reaction Ti(CH3)Cl* → Ti(CH3)* + Cl* on C54-TiSi2(131) by non-spin-polarized r2SCAN+rVV10//rev-vdW-DF2 (remark: the same calculation in rev-vdW-DF2 missed its lab check; these minima needn't be the lowest) => forward activation energy from the local minimum immediately preceding the transition state 1.441 eV, E_a,rev from the local minimum directly following the TS 0.414 eV
the reaction AlH(CH3)* → Al(CH3)* + H* on θ-CuAl2(101) by non-spin-polarized r2SCAN+rVV10//rev-vdW-DF2 in VASP (remark: the same calculation in rev-vdW-DF2 missed its lab check; these minima needn't be the lowest) => forward activation energy from the local minimum immediately preceding the transition state 0.156 eV, E_a,rev from the local minimum directly following the TS 0.482 eV